1. Pb$_2$CuPaS$_5$ [Cmc2$_1$]: r²SCAN shifted to the HSE06 gap with spin–orbit coupling refractive index at long wavelengths 2.96, electronic permittivity 8.75, refractive index at 589 nm 3.45, birefringence at long wavelengths 0.247, birefringence at 589 nm 0.405, onset of direct absorption at 1 per μm 1.94 eV
2. Ta4Nb2W3 [P-3m1]: r2SCAN electrons per atom (filled shells, Ta 5d) 4.0, band centre from the Fermi level (filled shells, Ta 5d) -1.92 eV, electrons per atom (filled shells, Nb 4d) 4.4, band centre from the Fermi level (filled shells, Nb 4d) -1.87 eV, electrons per atom (filled shells, W 5d) 5.0, band centre from the Fermi level (filled shells, W 5d) -2.06 eV
3. C$_{14}$H$_{26}$CoO$_{20}$S$_2$ [P$\bar{1}$]: r²SCAN+U+rVV10 volume 9.0 Å³/atom
4. Rb$_4$SiO$_4$ [P$\bar{1}$]: r2SCAN volume 20.0 Å³/atom